formula  space group  system  measured  functional  remark  result
(010)-oriented ordered Mg0.25Cd0.75O surface  Cm  slab thickness = 8.9 Å  -  PBE  -  valence band maximum below the vacuum level 5.8 eV
Fe3Co5  Amm2  -  -  PET-OMat-S (machine-learned potential)  -  V/N 11 Å³ per atom
ReSTe  I-4m2  neutral S monovacancy (VS), 24 atoms per supercell, pure elements as reference  -  PBE  -  defect formation energy 3.6 eV
AlBP2  C2/m  C-for-P substitution (CP) (next to 1 Al, 2 B and 1 P), sublattice concentration 1/24  -  LDA  doubtful: it includes the strain energy of another functional's geometry  ΔE_sub 2.0 eV
(110)-oriented zinc-blende indium monophosphide surface  F-43m  slab thickness = 16.9 Å  surface energy = 0.86 J/m² (single crystal, (110) face, indentation bend fracture)  Vashishta (force field)  -  specific surface energy 0.6 J/m^2
ordered Hf0.25Zr0.5Ti0.25O2  C222  -  -  WC  -  ΔHf -3.5 eV atom⁻¹
(101)-oriented strontium iron arsenide surface  I4/mmm  slab thickness = 7.5 Å  -  r2SCAN  doubtful: it includes the strain energy of another functional's geometry  specific surface energy 1.3 J/m^2
(11-20)-oriented δ-tungsten mononitride surface  P-6m2  slab thickness = 7.1 Å  -  PBEsol  -  nearest-neighbor distance averaged over all atoms 2.120 Å; distance between the top and bottom atomic planes of the slab 5.540 Å; closest atom–atom distance 2.083 Å
YScIn2N4  Cm  (010) surface, 6.6 Å film  -  r2SCAN  -  valence band maximum below the vacuum level 4.2 eV
ordered In0.25Ga0.5Sc0.25N  P3m1  -  -  HSE06  -  theoretical minimum direct energy gap 2.267 eV
(110)-oriented CsCl-type TiRu surface  -  slab thickness = 8.6 Å  -  PET-MAD-S 1.6 (machine-learned potential)  -  specific surface energy 2.8 J/m^2
Ni3Ag  Pm-3m  -  -  PBEsol  -  density of electronic states g(E) within roughly 0.4 eV on either side of the Fermi level 1.375 states/eV per atom; spin polarisation in the vicinity of the Fermi level -57.74 %; polycrystalline shear modulus in the Voigt-Reuss-Hill approximation 79.34 GPa; E_Hill 208.8 GPa; largest normal-mode wavenumber at the simulation cell's Brillouin-zone center 268.4 cm-1; largest atomic spin magnetic moment 0.510 Bohr magnetons
ZnBi2Se4  R-3m  sheet, 1 layer  -  PBEsol+D3  -  theoretical bandgap 0.9 eV
Ta2NbC3  I4/mmm  (001) surface, 20.0 Å film  -  PBEsol  -  nearest-neighbor distance averaged over all atoms 2.181 Å; distance between the top and bottom atomic planes of the slab 17.96 Å; closest atom–atom distance 2.066 Å
Pb3GeSi3C5  P3m1  neutral Pb monovacancy (VPb) (site 1 of 3), 36 atoms per supercell, pure elements as reference  -  LDA  doubtful: it includes the strain energy of another functional's geometry  defect formation energy 5.3 eV
HfZrN2O  Cm  neutral N vacancy (site 4 of 6), 30-atom cell, from the pure elements  -  TPSS  doubtful: it includes the strain energy of another functional's geometry  defect formation energy 3.6 eV